Calculated properties

[SevenNet-0+D3(BJ) (machine-learned potential)] lithium tetracyanoborate (LiBC4N4) in P-43m, no. 215, Si replacing B, 1 in 4: substitution energy E_sub = 1.27 eV
[optPBE-vdW] Y3PtIn3Sn2 in P-62m, (10-10) surface, 19.5 Å film: vacuum work function = 3.58 eV
[HSE06] PdSeO3 in C2/m (remark: doubtful: differences from other cells or methods may come from unequal k-meshes, smearings or other settings): electron band mass = 1.17 m_e
[HSE06] HgZn3O4 in Pmn21, N substituting for O (site 2 of 3), 1 in 16: calculated maximum gap around the Fermi energy = 1.078 eV, calculated E_LUMO − E_HOMO = 1.078 eV, total magnetic moment per cell = 1 μ_B, maximum local spin moment = 0.464 μ_B
[PBEsol] Sc8AsP3Se4 in R-3m, no. 166: average DOS within approximately ±0.4 eV of the Fermi level = 0.383 states/eV per atom, frequency of the highest optical mode at Γ in the computed cell = 346.9 cm^-1, excess enthalpy over a mechanical mixture of R-3m Sc2AsSe and R-3m Sc2PSe = 1.780 meV/atom
[PBEsol] Hf4MoPd3 intermetallic in P4/mmm, no. 123, (110) slab, 6.9 Å film: surface energy γ = 1.95 J/m²
[r2SCAN+rVV10] Pd3Au12In intermetallic in P4/mmm, no. 123, Fe replacing Pd (site 1 of 2), 1 in 6 (remark: doubtful: it includes the strain energy of another functional's geometry): substitution energy E_sub = 0.94 eV
[rVV10] SbSeCl in R-3m, no. 166: hole effective mass mh* harmonically averaged over directions = 0.492 m_e
[r2SCAN] Ir3RuO8 in Immm: transverse sound velocity vt of the polycrystalline aggregate = 3.211 km s⁻¹, θD from the mean sound velocity = 489.0 K
[AM05] Fe2CoPt3 intermetallic in P4/mmm, no. 123 (remark: doubtful: it includes the strain energy of another functional's geometry): formation energy from the elements = -0.14 eV atom⁻¹
[PBEsol] A15 Cr3Rh, Lu replacing Rh, 12.5% Lu (remark: doubtful): total magnetic moment per cell = 1.597 μ_B
[MN15] diaboleite (H4Pb2CuO4Cl2), Se replacing Cl (1-fold site), 1 in 4 (remark: doubtful): calculated maximum gap around the Fermi energy = 2.686 eV
[MACE-MPA-0 (machine-learned potential)] HfTaNb2Ni4Si8 in I4mm, no. 107: volume = 14.2 Å3/atom
[r2SCAN] CdZn3Se2Te2(11-20) in R3m, no. 160, 8.4 Å film: electron affinity = 3.64 eV
[PBEsol] MgNb2Ir2 in P4/mbm: compression modulus = 202 GPa
[HSE06] MgZn3SSe3 in P3m1, (11-20) surface, 4.0 Å film: calculated band gap = 3.93 eV
[rVV10] Y2GeCl2 in R-3m, no. 166: compression modulus = 31 GPa
[WC] YWN3 in Cmcm (remark: doubtful: it includes the strain energy of another functional's geometry): formation energy from the elements = -1.34 eV atom⁻¹
[PBEsol] CuBiO2 in C2/m, (010) surface, 9.0 Å film: electron affinity = 3.45 eV
[HSE06] Pb2SnSeTe2 in P3m1, no. 156, neutral Se-on-Sn antisite defect, 24-atom cell: calculated E_LUMO − E_HOMO = 0.171 eV, total magnetic moment per cell = 2 μ_B, maximum local spin moment = 0.641 μ_B
[r2SCAN] rhodium cobalt selenide (Rh2CoSe6) in C2/m, no. 12: wavenumber of the lowest-lying optical phonon at the Brillouin zone centre (negative if imaginary) = 84.15 cm^-1
[HSE06] lanthanum gold sulfide (LaAuS2) in Pmma, no. 51, (001) slab, 17.3 Å film: calculated lowest direct bandgap = 1.268 eV
[HSE06+D3(BJ)] monoclinic VTe2 in C2/m (remark: doubtful: it includes the strain energy of another functional's geometry): formation energy from the elements = -0.47 eV atom⁻¹
[GW (G0W0 from PBEsol)] indium gallium aluminum phosphide (InGa3Al4P8) in R3m, no. 160: calculated maximum gap around the Fermi energy = 1.559 eV, calculated E_LUMO − E_HOMO = 1.559 eV